r2SCAN predicts that H at an interstitial site in rock-salt ZrP has a H–host binding energy for a single guest atom of -1.12 eV, a ΔV_rel(H_i) of 2.4 Å3 and a net cell magnetic moment change ΔM for one added H atom of 0.00 μB.
r²SCAN+rVV10 predicts that H at an interstitial site in tetragonal Li2BeGeTe4 (I-4, #82) has a H–host binding energy for a single guest atom of -1.25 eV, a ΔV_rel(H_i) of 15.8 Å3 and a net cell magnetic moment change ΔM for one added H atom of 1 μB.
r²SCAN+rVV10 gives H at an interstitial site in orthorhombic KNaCdTe2 (Pnma, #62) a H–host binding energy for a single guest atom of -1.80 eV, a ΔV_rel(H_i) of 2.8 Å3 and a net cell magnetic moment change ΔM for one added H atom of 1 μB.